We ran PBE on orthorhombic Ba$_3$B$_2$As$_4$ [P2$_1$2$_1$2$_1$, orthorhombic] ((010) biaxial strain, ε = -2%) and found that its electron effective mass m* is 0.49 m_0.
We ran LDA on orthorhombic intermetallic Ag$_5$NiSn$_2$ [Pmm2, orthorhombic] (uniaxially strained by +2% along [100], zero transverse strain) and found that its mean nearest-neighbour (NN) spacing is 2.787 angstrom, its minimum first-shell coordination distance d$_{min}$ of Ni is 2.720 angstrom and its maximum distance from Ni to its first-shell neighbors is 2.948 angstrom.
We ran MACE-MPA-0+D3(BJ) (machine-learned potential) on orthorhombic hafnium oxide (HfO$_2$) [Pca2$_1$, orthorhombic] and found that its energy difference ΔE with respect to the fluorite structure is -40.72 meV atom⁻¹.
We ran LDA on alpha-quartz SiO2 [P3221] (-0.5% biaxial strain in the (0001) plane) and found that its electron effective mass m* is 0.49 m_0. Experiment gives SiO2 (amorphous) an electron mass of 0.5 m_e (film, tunnelling effective mass, thermally grown thin oxide, Fowler-Nordheim tunnelling).
We ran HSE06 on SnSi3O8 [R3m] and found that its calculated minimum direct band gap is 5.056 eV.
We ran WC on ScAgSTe [Pmm2] and found that its V/N is 22.3 Å^3/atom.
When rhombohedral SnMoS$_2$Se$_2$ [R3m, rhombohedral] is calculated with rev-vdW-DF2, the ΔE$_f$ is -0.34 eV/atom.
When tetragonal InGaPAs [P$\bar{4}$m2, tetragonal] ((001) biaxial strain, ε = +1.5%) is calculated with PBE+SOC, the electron effective mass m* is 0.03 m_0.